First-principles data

r2SCAN run on FeSiY2 in Amm2, #38 finished: solar absorptance αs (opaque) = 46 %, daylight transmission at 10 nm thickness = 27 %, spectral width of the indefinite-permittivity range = 0.00 eV, average imaginary part of the interband relative permittivity (800–2500 nm) = 37
r2SCAN+rVV10 run on La4Sb5Y in I4/m, #87 finished: solar absorptance αs (opaque) = 61 %, daylight transmission at 10 nm thickness = 38 %, spectral width of the indefinite-permittivity range = 0.00 eV, average imaginary part of the interband relative permittivity (800–2500 nm) = 11
r2SCAN run on AlLaSn in I4_1md, #109 finished: solar absorptance αs (opaque) = 47 %, daylight transmission at 10 nm thickness = 31 %, spectral width of the indefinite-permittivity range = 0.00 eV, average imaginary part of the interband relative permittivity (800–2500 nm) = 37
r2SCAN+rVV10 run on Ba2AgBi2 in C2/m finished: solar absorptance αs (opaque) = 58 %, daylight transmission at 10 nm thickness = 28 %, spectral width of the indefinite-permittivity range = 0.00 eV, average imaginary part of the interband relative permittivity (800–2500 nm) = 6.6
r2SCAN run on AsBa2GaPd6 in R-3m, #166 finished: solar absorptance αs (opaque) = 48 %, daylight transmission at 10 nm thickness = 27 %, spectral width of the indefinite-permittivity range = 0.00 eV, average imaginary part of the interband relative permittivity (800–2500 nm) = 28
r2SCAN+rVV10 run on Ag2SnTe4Zn in I-42m, #121 finished: solar absorptance αs (opaque) = 70 %, daylight transmission at 10 nm thickness = 59 %, spectral width of the indefinite-permittivity range = 0.00 eV, average imaginary part of the interband relative permittivity (800–2500 nm) = 4.7
r2SCAN+rVV10 run on YbLu2Po4 in P2/m finished: solar absorptance αs (opaque) = 68 %, daylight transmission at 10 nm thickness = 47 %, spectral width of the indefinite-permittivity range = 0.00 eV, average imaginary part of the interband relative permittivity (800–2500 nm) = 2.5
r2SCAN run on BaNiS2 in P4/nmm finished: solar absorptance αs (opaque) = 72 %, daylight transmission at 10 nm thickness = 73 %, average imaginary part of the interband relative permittivity (800–2500 nm) = 6.1
r2SCAN run on Ba7N2Sn3 in Cmmm, #65 finished: solar absorptance αs (opaque) = 59 %, daylight transmission at 10 nm thickness = 35 %, spectral width of the indefinite-permittivity range = 0.00 eV, average imaginary part of the interband relative permittivity (800–2500 nm) = 10